Sn2Ca3N2 in I4/mmm, no. 139 by r2SCAN, harmonic => lowest optical phonon at Γ (negative if imaginary) by r2SCAN 74 cm⁻¹, highest phonon at Γ without the LO shift by r2SCAN 658 cm⁻¹, lowest phonon among the waves that double the cell (negative if imaginary) by r2SCAN 20 cm⁻¹, most imaginary phonon (negative, or 0 if there is none) by r2SCAN 0 cm⁻¹, top of the phonon spectrum by r2SCAN 658 cm⁻¹, mean phonon frequency by r2SCAN 225 cm⁻¹
Nb2Sr2O7 in P-1, no. 2 by G0W0 with spin-orbit coupling => calculated band gap 5.63 eV; vs observed: Nb2Sr2O7 (phase not stated): band gap = 3.9 eV (indirect, with tail to 3.4 eV, photoelectrolysis quantum efficiency)
GaCoHf4 in P4/nbm, no. 125 by r²SCAN => volume 18.8 Å³/atom
Sn3La10Te3 in P-62m, no. 189 by r²SCAN => volume 33.4 Å³/atom
Ba2CaP2 in P21/c by HSE06 => lattice thermal conductivity along a at 300 K by the Boltzmann equation in HSE06 0.77 W/(m K), lattice thermal conductivity along b at 300 K by the Boltzmann equation in HSE06 0.93 W/(m K), lattice thermal conductivity along c at 300 K by the Boltzmann equation in HSE06 0.91 W/(m K), free path beyond which half of the heat is carried at 300 K by the Boltzmann equation in HSE06 11.1 nm, mean lattice thermal conductivity with one isotope of each element at 300 K by the Boltzmann equation in HSE06 0.87 W/(m K), share of the heat-carrying phonons' scattering that is by four-phonon collisions at 300 K by the Boltzmann equation in HSE06 10.2 %
AlIn2Sb3 in I-4m2, no. 119 by strained cells' levels (r2SCAN, without spin-orbit coupling) => electrons' deformation potential 7.5 eV
Os3TaSc2 in Cmmm, no. 65, (100) slab by r²SCAN => work function 4.45 eV
CdAg2GeS4 in Pna2_1, no. 33 by HSE06 => net magnetic moment 0.00 μB/atom
murdochite-type MnNi6O8 by r2SCAN+U => free path beyond which half of the heat is carried at 300 K by the Boltzmann equation in r2SCAN+U 121.8 nm, share of the heat-carrying phonons' scattering that is by four-phonon collisions at 300 K by the Boltzmann equation in r2SCAN+U 5.0 %
fergusonite NbLuO4 by HSE06 => net magnetic moment 0.00 μB/atom
Zr4CaN5 in I4/m, no. 87 by r²SCAN => resistivity at 300 K of a square wire 8 nm wide in r2SCAN, with any correction for spin-orbit coupling 26.6 μΩ cm, Drude lifetime of the electrons at 300 K in r2SCAN, with any correction for spin-orbit coupling 6.3 fs, phonon-limited resistivity at 77 K by Ziman's formula in r2SCAN, with any correction for spin-orbit coupling 1.87 μΩ cm, plasma energy in r2SCAN, with any correction for spin-orbit coupling 5.88 eV, rise of the phonon-limited resistivity with temperature at 300 K 0.439 % per K, ratio of the highest to the lowest resistivity by direction in r2SCAN, with any correction for spin-orbit coupling 1.33
Ni7Mn in Fm-3m, no. 225 by r²SCAN => bulk modulus 205 GPa
MnLaSrSbO6 in Pc, no. 7 by r²SCAN => largest atomic moment 4.14 μB, magnetisation 0.00 T, lead of parallel spins over the best other order -24 meV per magnetic atom
MgZn2S3 in Cc, temperature: 300, mass of: Mg, mass: 65.4 by Boltzmann equation in r2SCAN, with Mg's mass set to 65.4 => mean lattice thermal conductivity at 300 K by the Boltzmann equation in r2SCAN, with one element's mass changed 23.38 W/(m K), lattice thermal conductivity in its best direction at 300 K by the Boltzmann equation in r2SCAN, with one element's mass changed 24.63 W/(m K), lattice thermal conductivity in its worst direction at 300 K by the Boltzmann equation in r2SCAN, with one element's mass changed 22.73 W/(m K), ratio of the best direction's lattice thermal conductivity to the worst's at 300 K by the Boltzmann equation in r2SCAN, with one element's mass changed 1.08, mean lattice thermal conductivity with one isotope of each element at 300 K by the Boltzmann equation in r2SCAN, with one element's mass changed 25.12 W/(m K), mean width of the phonons, as a share of their frequency, at 300 K by the Boltzmann equation in r2SCAN, with one element's mass changed 1.74 %
Au4Ca3 in R-3, no. 148 by r2SCAN+rVV10 => formation energy -0.79 eV/atom
Ba6ThO8 in Fm-3m by Boltzmann equation in the hybrid HSE06 => mean width of the phonons, as a share of their frequency, in HSE06 at 300 K 9.0 %
Tl2Te3 in C2/c, no. 15, (10-1) slab by r2SCAN+rVV10 => ionization energy 4.82 eV
Ag2ZnSiO4 in Pc by r²SCAN => formation energy -1.60 eV/atom
HgMg2S3 in Fdd2, no. 43 by Boltzmann equation in r2SCAN => ratio of the best direction's lattice thermal conductivity to the worst's at 300 K by the Boltzmann equation in r2SCAN 1.05, lattice thermal conductivity in its worst direction at 300 K by the Boltzmann equation in r2SCAN 1.71 W/(m K), mean width of the phonons, as a share of their frequency, at 300 K by the Boltzmann equation in r2SCAN 2.40 %, mean lattice thermal conductivity in r2SCAN at 300 K 1.8 W/(m K)
C49 ZrSi2 by r²SCAN => net magnetic moment 0.00 μB/atom
SnP4O12 in Pbcn, no. 60, (010) slab by r²SCAN => surface energy 0.80 J/m2
Al2GeO4F2 in Pnma by HSE06 => formation energy -2.90 eV/atom
AlAg4Ca in Cmmm, no. 65 by r²SCAN => density 6.88 g/cm³, energy above competing phases -2 meV/atom, cohesive energy 3.08 eV/atom, states at Fermi level 0.42 per eV per atom
AlNi7 in Fm-3m, no. 225 by r²SCAN => net magnetic moment 0.50 μB/atom
Na2Ni3O5 in C2/m by r2SCAN+U (remark: the magnetic order is undecided) => largest atomic moment 1.43 μB
Rb2SnO6H6 in R-3, no. 148 by r2SCAN+rVV10 => net magnetic moment 0.00 μB/atom
CaHfS3 in Pnma by r²SCAN => shear modulus 45 GPa, Young's modulus 113 GPa
Au4Pd2Sr in I4/mmm, no. 139, (112) slab by r²SCAN => surface energy 0.98 J/m2
CdNa2SiO4 in I-42m, no. 121 by r²SCAN => density 3.85 g/cm³, energy above competing phases 46 meV/atom, cohesive energy 4.59 eV/atom
Al2Sr3O6 in I4/mmm, no. 139 by PBE0 => calculated band gap 4.41 eV; vs observed: Al2Sr3O6 (Pa-3): band gap = 6.3 eV
Cu3SbSe3 in Pnma, no. 62 by HSE06+D3 => net magnetic moment 0.00 μB/atom
Ti4SiN2 in Cmcm by PBEsol, from the Fermi surface => mean plasma frequency 3.13 eV